Q: What does RPBE + transition-state theory with r²SCAN vibrations give for the Si adatom on Hf/Si-terminated CuAl2-type Hf2Si(101) (ideal cut, lowest-energy termination) (remark: the same calculation in r2SCAN missed its lab check on pure metals' adatoms; this ideal face wouldn't be stable in equilibrium)?
A: The log10 of the defect diffusion coefficient in cm²/s at 300 °C perpendicular to [-1-11] is -22.9.

Task: estimate the r²SCAN + transition-state theory with r²SCAN vibrations result for the Ir vacancy on fcc Ir(111) (ideal cut) (remark: this method missed its lab check on pure metals' adatoms).
Answer: decimal logarithm of the defect diffusivity in cm²/s at 300 °C -21.1, log10[δ<sub>s</sub> D<sub>s</sub> (cm³/s)] at T = 100 °C -60.8, log10[δ<sub>s</sub> D<sub>s</sub> (cm³/s)] at T = 300 °C -42.6 and log10[δ<sub>s</sub> D<sub>s</sub> (cm³/s)] at T = 400 °C -37.6

Q: What does r²SCAN + transition-state theory with r²SCAN vibrations give for a molybdenum self-interstitial (Mo<sub>i</sub>) in Al<sub>5</sub>Mo (space group R-3c, #167) (remark: this method missed its lab check on diffusion in compounds; its lowest form is Mo on Al's site plus Al interstitial; a lower path may exist)?
A: The log10 D<sub>defect</sub> (cm²/s) at 300 °C, in-plane (⊥ c) is -10.0.

Q: What does PBEsol + transition-state theory with r²SCAN vibrations give for a titanium self-interstitial (Ti<sub>i</sub>) in Al<sub>2</sub>Ti (space group Cmmm, #65) (with lattice parameters ordered a < b) (remark: the same calculation in r2SCAN missed its lab check on diffusion in compounds; a lower path may exist; may not be converged with the cell's size)?
A: The lg D of the migrating defect in the [001] direction (c axis), D in cm² s⁻¹, 300 °C is -12.9.

Task: estimate the r²SCAN + transition-state theory with r²SCAN vibrations result for a single Si vacancy at the Si-terminated (10-10) surface of C40 TaSi<sub>2</sub> (as-cleaved surface cell kept, top atoms shifted to the lowest minimum found) (remark: this method missed its lab check on pure metals' adatoms; a lower form of the defect may exist; this form of the face wouldn't be stable in equilibrium).
Answer: log10 of the defect diffusion coefficient in cm²/s at 300 °C perpendicular to [010] -20.1, log10 [δ_sD_s (cm³/s)] across [010], 100 °C, stoichiometric compound -42.7, log10 [δ_sD_s (cm³/s)] across [010], 300 °C, stoichiometric compound -30.8 and log10 [δ_sD_s (cm³/s)] across [010], 400 °C, stoichiometric compound -27.5

Task: estimate the r²SCAN + transition-state theory with r²SCAN vibrations result for Au on Al's site paired with one Al vacancy in AuAl (space group P21/m) (cell with β = 92°) (remark: this method missed its lab check on diffusion in compounds; a lower path may exist).
Answer: lg D of the migrating defect in the [010] direction (b axis), D in cm² s⁻¹, 300 °C -8.4

Q: What does PBEsol + transition-state theory with r²SCAN vibrations give for a vacant Cu site on the (001) surface of C2/m-phase CuAl with mixed Al/Cu termination (ideally cleaved surface, lowest-energy termination, cell angle β = 125°) (remark: the same calculation in r2SCAN missed its lab check on pure metals' adatoms; a lower path may exist)?
A: The log10 of the defect diffusion coefficient in cm²/s at 300 °C perpendicular to [0-10] is -16.7, the log10 [δ_sD_s (cm³/s)] across [0-10], 100 °C, stoichiometric compound is -35.3, the log10 [δ_sD_s (cm³/s)] across [0-10], 300 °C, stoichiometric compound is -25.7 and the log10 [δ_sD_s (cm³/s)] across [0-10], 400 °C, stoichiometric compound is -23.0.

Task: estimate the r²SCAN + transition-state theory with r²SCAN vibrations result for the Ni adatom on NiAl(211) (CsCl-type, Al/Ni-terminated) (bulk-terminated surface) (remark: this method missed its lab check on pure metals' adatoms; its lowest form is Ni on Al's site plus Al adatom; uses lower magnetic states in which it wasn't relaxed).
Answer: log10 of the defect diffusion coefficient in cm²/s at 300 °C perpendicular to [01-1] -8.6, log10 [δ_sD_s (cm³/s)] across [01-1], 100 °C, stoichiometric compound -27.4, log10 [δ_sD_s (cm³/s)] across [01-1], 300 °C, stoichiometric compound -21.3 and log10 [δ_sD_s (cm³/s)] across [01-1], 400 °C, stoichiometric compound -19.6

Task: estimate the RPBE + transition-state theory with r²SCAN vibrations result for Si vacancy in NiSi (space group Pnma) (remark: the same calculation in r2SCAN missed its lab check on diffusion in compounds).
Answer: lg D of the migrating defect in the [010] direction (b axis), D in cm² s⁻¹, 300 °C -10.0

Q: What does r²SCAN + transition-state theory with r²SCAN vibrations give for the Al vacancy on Al/Li-terminated L12 Al3Li(111) (top atoms shifted to the lowest form found in the cut's own cell) (remark: this method missed its lab check on pure metals' adatoms; its lowest form is Al vacancy plus Li on Al's site plus Al on Li's site; a lower form of the defect may exist; this form of the face wouldn't be stable in equilibrium)?
A: The log10 of the defect diffusion coefficient in cm²/s at 300 °C perpendicular to [10-1] is -7.9, the log10 [δ_sD_s (cm³/s)] across [10-1], 100 °C, stoichiometric compound is -22.5, the log10 [δ_sD_s (cm³/s)] across [10-1], 300 °C, stoichiometric compound is -18.0 and the log10 [δ_sD_s (cm³/s)] across [10-1], 400 °C, stoichiometric compound is -16.8.

Q: What does r²SCAN + transition-state theory with r²SCAN vibrations give for the Si vacancy on Y-terminated CrB-type YSi(010) (ideal cut, lowest-energy termination) (remark: this method missed its lab check on pure metals' adatoms; uses lower magnetic states in which it wasn't relaxed; this ideal face wouldn't be stable in equilibrium)?
A: The log10 of the [001]-direction defect diffusion coefficient in cm²/s at 300 °C is -24.4, the log10 of the surface-layer thickness–diffusivity product for mass transport (δD, cm^3 s^-1), 100 °C, along [001], at exact stoichiometry is -66.3, the log10 of the surface-layer thickness–diffusivity product for mass transport (δD, cm^3 s^-1), 300 °C, along [001], at exact stoichiometry is -46.0 and the log10 of the surface-layer thickness–diffusivity product for mass transport (δD, cm^3 s^-1), 400 °C, along [001], at exact stoichiometry is -40.4.

Q: What does PBEsol + transition-state theory with r²SCAN vibrations give for the Ca adatom on Al-terminated I4/mmm Al4Ca(112) (ideal cut, lowest-energy termination) (remark: the same calculation in r2SCAN missed its lab check on pure metals' adatoms)?
A: The log10 of the defect diffusion coefficient in cm²/s at 300 °C perpendicular to [-110] is -11.8, the log10 [δ_sD_s (cm³/s)] across [-110], 100 °C, stoichiometric compound is -38.8, the log10 [δ_sD_s (cm³/s)] across [-110], 300 °C, stoichiometric compound is -27.5 and the log10 [δ_sD_s (cm³/s)] across [-110], 400 °C, stoichiometric compound is -24.4.

Task: estimate the r²SCAN + transition-state theory with r²SCAN vibrations result for the Al vacancy on Al-terminated D513 Ni2Al3(0001) (unreconstructed surface, lowest-energy termination) (remark: this method missed its lab check on pure metals' adatoms; this ideal face wouldn't be stable in equilibrium).
Answer: decimal logarithm of the defect diffusivity in cm²/s at 300 °C -10.8, common logarithm of the surface mass-transport product δD (cm³/s) in stoichiometric material at 100 °C -45.6, common logarithm of the surface mass-transport product δD (cm³/s) in stoichiometric material at 300 °C -32.1 and common logarithm of the surface mass-transport product δD (cm³/s) in stoichiometric material at 400 °C -28.4

Q: What does RPBE + transition-state theory with r²SCAN vibrations give for complex of one Zr atom on an Al site and one Al vacancy in Al<sub>3</sub>Zr (space group I4/mmm, #139) (D0₂₃ structure) (remark: the same calculation in r2SCAN missed its lab check on diffusion in compounds)?
A: The log10 D<sub>defect</sub> (cm²/s) at 300 °C, in-plane (⊥ c) is -13.1.

Task: estimate the r²SCAN + transition-state theory with r²SCAN vibrations result for the Pt adatom on the Si-terminated (110) surface of I4/mmm Pt<sub>2</sub>Si (unreconstructed surface, lowest-energy termination) (remark: this method missed its lab check on pure metals' adatoms).
Answer: log10 of the defect diffusion coefficient in cm²/s at 300 °C perpendicular to [-110] -6.2, log10 [δ_sD_s (cm³/s)] across [-110], 100 °C, stoichiometric compound -24.4, log10 [δ_sD_s (cm³/s)] across [-110], 300 °C, stoichiometric compound -19.4 and log10 [δ_sD_s (cm³/s)] across [-110], 400 °C, stoichiometric compound -18.0

Task: estimate the RPBE + transition-state theory with r²SCAN vibrations result for complex of one Al atom on an Pt site and one Pt vacancy in Pt<sub>2</sub>Al<sub>3</sub> (space group P-3m1, #164) (remark: the same calculation in r2SCAN missed its lab check on diffusion in compounds; a lower path may exist).
Answer: log10 D<sub>defect</sub> (cm²/s) at 300 °C, in-plane (⊥ c) -19.8

Q: What does PBEsol + transition-state theory with r²SCAN vibrations give for complex of one Y atom on an Al site and one Al vacancy in Al<sub>3</sub>Y (space group P6<sub>3</sub>/mmc, #194) (remark: the same calculation in r2SCAN missed its lab check on diffusion in compounds)?
A: The lg D of the migrating defect in the [001] direction (c axis), D in cm² s⁻¹, 300 °C is -14.5.

Q: What does PBEsol + transition-state theory with r²SCAN vibrations give for an osmium self-interstitial (Os<sub>i</sub>) in OsAl (space group Pm-3m, #221) (remark: the same calculation in r2SCAN missed its lab check on diffusion in compounds)?
A: The log₁₀ of the defect's own diffusivity (cm²/s, not multiplied by defect concentration) at 300 °C is -4.6.

Q: What does PBEsol + transition-state theory with r²SCAN vibrations give for the Si vacancy at the Ca-terminated CaSi(010) surface (CrB structure) (unreconstructed surface, lowest-energy termination) (remark: the same calculation in r2SCAN missed its lab check on pure metals' adatoms; uses lower magnetic states in which it wasn't relaxed)?
A: The log10 of the [001]-direction defect diffusion coefficient in cm²/s at 300 °C is -19.4, the log10 of the surface-layer thickness–diffusivity product for mass transport (δD, cm^3 s^-1), 100 °C, along [001], at exact stoichiometry is -55.0, the log10 of the surface-layer thickness–diffusivity product for mass transport (δD, cm^3 s^-1), 300 °C, along [001], at exact stoichiometry is -38.8 and the log10 of the surface-layer thickness–diffusivity product for mass transport (δD, cm^3 s^-1), 400 °C, along [001], at exact stoichiometry is -34.4.

Q: What does PBEsol + transition-state theory with r²SCAN vibrations give for the Al adatom on Al/Cu-terminated D513 Cu2Al3(10-10) (ideal cut, lowest-energy termination) (remark: the same calculation in r2SCAN missed its lab check on pure metals' adatoms; this ideal face wouldn't be stable in equilibrium)?
A: The log10 of the [010]-direction defect diffusion coefficient in cm²/s at 300 °C is -11.0.

Task: estimate the RPBE + transition-state theory with r²SCAN vibrations result for Zr vacancy in Zr4Al3 (space group P6/mmm) (remark: the same calculation in r2SCAN missed its lab check on diffusion in compounds; a lower path may exist).
Answer: log10 D<sub>defect</sub> (cm²/s) at 300 °C, in-plane (⊥ c) -25.4

Q: What does RPBE + transition-state theory with r²SCAN vibrations give for a titanium self-interstitial (Ti<sub>i</sub>) in Ti<sub>5</sub>Si<sub>3</sub> (space group P6<sub>3</sub>/mcm, #193) (remark: the same calculation in r2SCAN missed its lab check on diffusion in compounds; its lowest form is Ti on Si's site plus Si interstitial; uses lower magnetic states in which it wasn't relaxed)?
A: The lg D of the migrating defect in the [001] direction (c axis), D in cm² s⁻¹, 300 °C is -8.8.

Task: estimate the PBEsol + transition-state theory with r²SCAN vibrations result for the Si vacancy on Ni-terminated δ-Ni2Si(100) (unreconstructed surface, lowest-energy termination) (remark: the same calculation in r2SCAN missed its lab check on pure metals' adatoms; its lowest form is Ni vacancy plus Ni on Si's site; a lower path may exist).
Answer: log10 of the [010]-direction defect diffusion coefficient in cm²/s at 300 °C -14.6, log10 of the surface-layer thickness–diffusivity product for mass transport (δD, cm^3 s^-1), 100 °C, along [010], at exact stoichiometry -49.4, log10 of the surface-layer thickness–diffusivity product for mass transport (δD, cm^3 s^-1), 300 °C, along [010], at exact stoichiometry -35.8 and log10 of the surface-layer thickness–diffusivity product for mass transport (δD, cm^3 s^-1), 400 °C, along [010], at exact stoichiometry -32.1

Task: estimate the r²SCAN + transition-state theory with r²SCAN vibrations result for interstitial Si in W5Si3 (space group I4/mcm) (remark: this method missed its lab check on diffusion in compounds; the barrier is too low for transition-state theory).
Answer: lg D of the migrating defect in the [001] direction (c axis), D in cm² s⁻¹, 300 °C -3.8